Computed values

GGA-PBE predicts that trigonal CdHgAsCl in P3m1, trigonal (at 1 GPa) has a density of states within about 0.2 eV of the Fermi level of 0.165 states/eV per atom.
GGA-PBE predicts that rhombohedral Ta3Mo3ZnGe in R3, rhombohedral has a density of states within about 0.2 eV of the Fermi level of 0.793 states/eV per atom.